Simulation summary

low-density amorphous InGaZnO$_{4}$ (4.75 g/cm³), O atom (bonded to 1 In, 1 Ga and 2 Zn at 1.84 to 2.20 Å), quenched structure 1, no defects
functional: HSE06 on r²SCAN geometries
remark: such values missed their lab check; a learned potential made the glass
¹⁷O QCC (C_Q): 4.59 MHz

amorphous phase of In-Ga-Zn-O with 1:3:2 cation stoichiometry, O atom (bonded to 2 Ga and 2 Zn; 3.59 Å from the defect) at an O vacancy (charge +2; the missing O was bonded to 1 In and 3 Ga; nearest metals Ga at 2.2 Å, In at 2.3 Å, Ga at 2.5 Å, Ga at 2.6 Å and Ga at 3.0 Å)
functional: LAK on r²SCAN geometries
remark: such values missed their lab check; a learned potential made the glass
¹⁷O QCC (C_Q): 3.59 MHz

amorphous phase of In-Ga-Zn-O with 1:2:1 cation stoichiometry, O atom (bonded to 1 Ga and 3 Zn; 3.62 Å from the defect) at an O vacancy holding one H (charge +1; as H on metal; the missing O was bonded to 1 In, 1 Ga and 1 Zn; nearest metals Ga at 1.8 Å, In at 2.1 Å, Zn at 2.5 Å, Ga at 2.8 Å and Zn at 3.4 Å)
functional: r2SCAN
remark: such values missed their lab check; a learned potential made the glass
¹⁷O QCC (C_Q): -3.65 MHz
EFG asymmetry parameter η: 0.66

amorphous phase of In-Ga-Zn-O with 1:1:2 cation stoichiometry, O atom (bonded to 1 In, 1 Ga and 1 Zn; 3.18 Å from the defect) at an O vacancy (charge 0; the missing O was bonded to 1 In, 1 Ga and 2 Zn; nearest metals Zn at 1.8 Å, Ga at 2.1 Å, In at 2.5 Å, Zn at 2.6 Å and Zn at 2.9 Å)
functional: r2SCAN
remark: such values missed their lab check; a learned potential made the glass
¹⁷O QCC (C_Q): 4.43 MHz
EFG asymmetry parameter η: 0.42

amorphous In-Ga-Zn oxide (In:Ga:Zn = 2:1:3), O atom (bonded to 2 In and 1 Zn; to 2 In and 2 Zn without the defect; 3.78 Å from the defect) at interstitial H (charge +1; as a hydroxyl; nearest metals Zn at 2.3 Å, Zn at 2.4 Å, Ga at 2.5 Å, In at 2.9 Å and In at 2.9 Å)
functional: LAK on r²SCAN geometries
remark: such values missed their lab check; a learned potential made the glass
¹⁷O QCC (C_Q): 3.27 MHz

amorphous In-Ga-Zn oxide (In:Ga:Zn = 1:3:6), O atom (bonded to 2 Ga and 1 Zn; to 3 Ga and 1 Zn without the defect; 2.16 Å from the defect) at an O vacancy (charge +2; the missing O was bonded to 1 Ga and 2 Zn; nearest metals Ga at 1.8 Å, Zn at 2.6 Å, Zn at 3.0 Å, Zn at 3.3 Å and Zn at 3.5 Å)
functional: HSE06 on r²SCAN geometries
remark: such values missed their lab check; a learned potential made the glass; includes a lasting rearrangement of the glass
¹⁷O QCC (C_Q): 4.04 MHz

amorphous phase of In-Ga-Zn-O with 3:1:2 cation stoichiometry, O atom (bonded to 3 In and 1 Ga; 3.08 Å from the defect) at an O vacancy holding one H (charge -1; as H on metal; the missing O was bonded to 2 In, 1 Ga and 1 Zn; nearest metals Ga at 1.9 Å, Zn at 1.9 Å, In at 2.1 Å, In at 2.3 Å and In at 3.7 Å)
functional: LAK on r²SCAN geometries
remark: such values missed their lab check; a learned potential made the glass; metals trap two of the electrons, and in HSE06 such forms are almost never as stable as charge +1; the sign means little, as η is near 1
¹⁷O QCC (C_Q): 3.05 MHz

amorphous indium-zinc oxide (5:1 In:Zn), O atom (bonded to 4 In; 3.48 Å from the defect) at an O vacancy (charge 0; the missing O was bonded to 4 In; nearest metals In at 1.8 Å, In at 2.0 Å, In at 2.8 Å, In at 2.8 Å and In at 3.7 Å)
functional: LAK on r²SCAN geometries
remark: such values missed their lab check; a learned potential made the glass; the structure isn't a minimum in HSE06; it may ionize in a larger cell; includes a lasting rearrangement of the glass
¹⁷O QCC (C_Q): 2.66 MHz

amorphous phase of In-Ga-Zn-O with 4:2:3 cation stoichiometry, O atom (bonded to 1 In, 1 Ga and 1 Zn; 3.24 Å from the defect) at an O vacancy holding one H (charge -1; as H on metal; the missing O was bonded to 1 In, 1 Ga and 1 Zn; nearest metals Zn at 1.8 Å, In at 1.8 Å, In at 2.8 Å, In at 2.9 Å and Ga at 3.1 Å)
functional: r2SCAN
remark: such values missed their lab check; a learned potential made the glass; metals trap two of the electrons, and in HSE06 such forms are almost never as stable as charge +1
¹⁷O QCC (C_Q): 3.99 MHz
EFG asymmetry parameter η: 0.30

amorphous phase of In-Ga-Zn-O with 2:1:1 cation stoichiometry, O atom (bonded to 2 In, 1 Ga and 1 Zn; 3.83 Å from the defect) at interstitial H (charge -1; as a hydroxyl; nearest metals In at 2.6 Å, In at 2.6 Å, Ga at 2.6 Å, In at 3.0 Å and In at 3.1 Å)
functional: HSE06 on r²SCAN geometries
remark: such values missed their lab check; a learned potential made the glass; it may ionize in a larger cell; metals trap two of the electrons, and in HSE06 such forms are almost never as stable as charge +1; includes a lasting rearrangement of the glass; the sign means little, as η is near 1
¹⁷O QCC (C_Q): 4.43 MHz

amorphous gallium-zinc oxide (2:1 Ga:Zn), O atom (bonded to 3 Ga; 2.97 Å from the defect) at interstitial H (charge -1; as H on metal; nearest metals Zn at 1.6 Å, Zn at 1.7 Å, Zn at 2.4 Å, Zn at 2.8 Å and Ga at 3.5 Å)
functional: LAK on r²SCAN geometries
remark: such values missed their lab check; a learned potential made the glass; usually not the lowest form at this charge; includes a lasting rearrangement of the glass
¹⁷O QCC (C_Q): 4.65 MHz